First-principles data

formula & symmetry & system & method & remark & result \\
\hline
Si & Ia-3 & +3% uniaxial strain along [001], other dimensions held & GFN1-xTB (tight binding) & - & energy relative to the unstrained structure 7.059 meV/atom; stress along the uniaxial loading direction (positive for tension) 3.669 GPa \\
AlInPAs & Pmm2 & ε = +1.5% along [001], all other strain components zero & r2SCAN & - & energy relative to the unstrained structure 1.769 meV/atom; stress along the uniaxial loading direction (positive for tension) 1.554 GPa \\
c-BN & - & uniaxially strained by -0.5% along [111] & PBEsol & - & energy relative to the unstrained structure 0.502 meV/atom; stress along the uniaxial loading direction (positive for tension) -4.987 GPa \\
4H-SiC & - & -1.5% (11-20) biaxial strain, out-of-plane dimension fixed & GFN1-xTB (tight binding) & - & energy relative to the unstrained structure 8.339 meV/atom; mean in-plane normal stress in the tension-positive convention -8.129 GPa \\
KRb2CsS2 & P-4m2 & uniaxially strained by +3.6% along [100] & rev-vdW-DF2 & - & energy relative to the unstrained structure 2.459 meV/atom; stress along the uniaxial loading direction (positive for tension) 0.593 GPa \\
cubic CdSe & F-43m & ε_biax = +1% in the (110) plane & AM05 & - & energy relative to the unstrained structure 1.391 meV/atom; mean in-plane normal stress in the tension-positive convention 0.791 GPa \\
α-SnS & Pnma & ε_biax = +1% in the (100) plane & r2SCAN & - & energy relative to the unstrained structure 1.112 meV/atom; mean in-plane normal stress in the tension-positive convention 0.681 GPa \\
CuAu I & - & uniaxially strained by -1% along [110] & PET-OMat-S (machine-learned potential) & - & energy relative to the unstrained structure 0.259 meV/atom; stress along the uniaxial loading direction (positive for tension) -0.565 GPa \\
hexagonal La2O3 & P-3m1 & -3% uniaxial strain along [11-20] & optB88-vdW & - & energy relative to the unstrained structure 4.790 meV/atom; stress along the uniaxial loading direction (positive for tension) -3.120 GPa \\
wurtzite ZnTe & P63mc & +2.4% biaxial strain in the (10-10) plane & PBEsol & - & energy relative to the unstrained structure 9.163 meV/atom; mean in-plane normal stress in the tension-positive convention 2.137 GPa \\
SrCuO6I & P312 & +1.5% uniaxial strain along [1-100], other dimensions held & HSE06 & doubtful: two programs disagree under PBEsol & energy relative to the unstrained structure 1.944 meV/atom; stress along the uniaxial loading direction (positive for tension) 3.048 GPa \\
Ca3WO6 & P21/c & +2.4% biaxial strain in the (100) plane, other dimensions held & r2SCAN+D3(BJ)-ATM & - & energy relative to the unstrained structure 13.84 meV/atom; mean in-plane normal stress in the tension-positive convention 6.852 GPa \\
AlSiCN & P3m1 & ε_biax = +1.5% in the (11-20) plane & PET-OMAD-S+D3(BJ) (machine-learned potential) & - & energy relative to the unstrained structure 6.537 meV/atom; mean in-plane normal stress in the tension-positive convention 6.650 GPa \\
TeP2O6F2 & P-3 & +1% (0001) biaxial strain, out-of-plane dimension fixed & rVV10 & - & energy relative to the unstrained structure 0.580 meV/atom; mean in-plane normal stress in the tension-positive convention 0.625 GPa \\
ordered HgS0.5Te0.5 & P-4m2 & ε_biax = +3% in the (001) plane & r2SCAN & - & energy relative to the unstrained structure 6.280 meV/atom; mean in-plane normal stress in the tension-positive convention 1.063 GPa \\
CdCaSrAsSb & Cmc21 & uniaxially strained by -1% along [100] & PBEsol & - & energy relative to the unstrained structure 0.675 meV/atom; stress along the uniaxial loading direction (positive for tension) -0.765 GPa \\